When an iron atom occupying a titanium lattice site (FeTi) (site 2 of 2) in Ni3Ti-type TiPd₃ (substituted fraction x = 1/12) is calculated with PBEsol, the substitution energy E_sub is 2.11 eV.

When a gallium atom occupying a zinc lattice site (GaZn) (next to 1 Ni and 2 Zn) in La₂NiZn₃ [Pmm2] (substituted fraction x = 1/12) is calculated with HSE06, the substitution energy E_sub is -0.60 eV.

We ran PBEsol on a zinc atom occupying an aluminum lattice site (Zn_{Al}) (site 2 of 2) in V₁₂Al₃Ge [Pmmm] (substituted fraction x = 1/6) and found that its substitution energy E_sub is 0.67 eV.

We ran HSE06+D3(BJ) on a tellurium atom occupying a sulfur lattice site (TeS) (site 1 of 3) in orpiment (As₂S₃) (substituted fraction x = 1/24) (remark: doubtful: it includes the strain energy of another functional's geometry) and found that its substitution energy E_sub is 0.53 eV.

When an iridium atom occupying a cobalt lattice site (IrCo) (12-fold site) in antiperovskite Co₄N (substituted fraction x = 1/32) is calculated with OFR2 (remark: doubtful: it includes the strain energy of another functional's geometry), the substitution energy E_sub is 0.29 eV.

We ran optB88-vdW on a hydrogen atom occupying an oxygen lattice site (HO) (6-fold site) in Ba₃SrNb₂O₉ [P3̄m1] (substituted fraction x = 1/18) (remark: doubtful: it includes the strain energy of another functional's geometry) and found that its substitution energy E_sub is 5.07 eV.

We ran PBEsol on a gold atom occupying a nickel lattice site (AuNi) in Ru₃Ni [P6̄m2] (substituted fraction x = 1/9) and found that its substitution energy E_sub is 0.47 eV.

When a tin atom occupying a scandium lattice site (SnSc) (site 3 of 3) in Sc₅InN₆ [P2/m] (substituted fraction x = 1/10) is calculated with LDA (remark: doubtful: it includes the strain energy of another functional's geometry), the substitution energy E_sub is 5.44 eV.